Zr3TiPb2N2 (space group P3m1) by r²SCAN -> E_f -1.08 eV atom⁻¹
Ga2Te3 (space group Cc) by r2SCAN+rVV10 -> E_form of the lowest-energy stoichiometric antisite pair 2.25 eV
Ta3Zn2N (space group P4132) by r²SCAN -> E_f -0.62 eV atom⁻¹
hexagonal Ho2O3 by r²SCAN -> E_f -3.90 eV atom⁻¹; vs experiment: Ho2O3 (C-type, Ia-3): formation enthalpy -1880.7 kJ/mol (298 K)
V5Te4 (space group C2/m), no spin by r2SCAN+rVV10 -> E_f -0.41 eV atom⁻¹
PdTe4 (space group Pmna) by r2SCAN+rVV10 -> density 7.29 g cm⁻³, ΔE vs. competing phases 69 meV atom⁻¹, cohesive energy (E_coh) 3.03 eV atom⁻¹, D(EF) 0.38 per eV per atom
Li3NbS4 (space group P-43m) by HSE06 -> calculated smallest direct band-gap energy Eg,dir 4.08 eV, calculated Eg (with SOC) 3.79 eV
LuAuO2 (space group R-3m) by HSE06 -> net spin moment 0.00 μ_B/atom
SrLaAuS3 (space group Cmcm) by r2SCAN+rVV10 -> minimum energy separation to the next conduction band for states near the CBM 0.29 eV, lightest principal electron mass 0.30 m_e, heaviest principal electron mass 0.36 m_e, abs(Ec↑ − Ec↓) 0.00 eV, vertical energy gap from the conduction band edge to the next band up 0.43 eV, minimum splitting between the top two valence bands near the VBM 0.00 eV
α-GeTe by vdW-DF3-opt2 -> E_f -0.10 eV atom⁻¹; vs experiment: formation enthalpy -33.4 kJ/mol (298 K)
BaSiO3 (space group P212121) by a search for surface states (r2SCAN) -> calculated extent of occupied surface states into the band gap 0.34 eV
Ca12ThTi11(BO3)24 (space group P-1) by r²SCAN -> density 3.46 g cm⁻³, ΔE vs. competing phases 15 meV atom⁻¹, cohesive energy (E_coh) 6.66 eV atom⁻¹
Al10Ge2O19 (space group P1) by HSE06 -> calculated band-gap energy 4.34 eV
NaNbO3 (space group Pna21) by G0W0@r2SCAN (with r2SCAN's spin-orbit coupling added) -> calculated lowest direct energy gap at the G0W0 level including spin–orbit interaction 4.13 eV, calculated Eg,dir − Eg (G0W0+SOC) 0.00 eV
Ti3InB (space group Pm-3m) by r2SCAN+rVV10 -> maximum on-site magnetic moment 0.19 Bohr magnetons, magnetisation μ0M 0.00 T, absolute DOS spin polarization at EF 0.00 %, FM stabilisation energy against the most favourable competing order -6 meV per magnetic atom
CuSn4S8 (space group F-43m) by r2SCAN+rVV10 -> E_f -0.49 eV atom⁻¹